TaV2Ge6 in C222, (001) surface, 6.6 Å film / r2SCAN / average nearest-neighbor distance ⟨d$_{NN}$⟩ 2.627 Å / slab thickness between the outermost nuclei 4.763 Å / shortest nearest-neighbor distance 2.529 Å
TiV2MoO6 in R3 / r²SCAN+rVV10 (remark: doubtful) / largest single-site spin moment (m$_{max}$) 1.995 Bohr magnetons
HfNb2IrO8 in Cmmm, (100) surface, 10.2 Å film / HSE06 / E$_{vac}$ − E$_F$ 5.85 eV
BaSr$_5$N$_3$H$_3$ in P31m / PBEsol / relative permittivity ε$_r$ (electronic contribution, averaged over directions) 6.550 / static refractive index n(0) averaged over directions 2.559
AsP$_3$Se$_6$ in Cm / rev-vdW-DF2 / electron effective mass 0.12 m_e
Pt$_2$Au in I4/mmm / PET-MAD-S 1.6 (machine-learned potential) / volume 16.1 Å3/atom
AgInSe$_2$ in R$\bar{3}$m, Mg replacing Ag (MgAg), on 1 of 7 sublattice sites / r2SCAN / a-axis length 3.972 Å / cell parameter along the c axis 19.78 Å / average distance from the dopant site to its 6 nearest neighbors 2.794 Å / volume change per atom -0.157 %
CdHg$_4$SeTe$_4$ in P1 / r2SCAN / average distance from Hg to its 4 nearest neighbors 2.817 Å